Computed values

When tetragonal CrRb4Se4 (P4_2/nmc) is calculated with HSE06, the calculated energy band gap is 1.88 eV.
We ran HSE06 on orthorhombic Zr3Ga3CsTe3 (Immm) and found that its calculated energy band gap is 0.00 eV.
We ran HSEsol on ZnAl2O4 spinel (Fd-3m) and found that its calculated energy band gap is 6.06 eV.
We ran HSE06 on rhombohedral CaSrBaTeO6 (R3) and found that its calculated energy band gap is 5.36 eV.
When monoclinic MoTl6KP8O16F16 (C2/m) is calculated with HSE06, the calculated energy band gap is 1.09 eV.
When Sn3GeO8 (P-421m) is calculated with HSE06, the calculated energy band gap is 2.83 eV.
When Mg2ZnB30C6N24 (P-3) is calculated with r2SCAN, the calculated energy band gap is 1.47 eV.
We ran HSE06 on orthorhombic VCdAgO4 (Pnma) and found that its calculated energy band gap is 3.53 eV.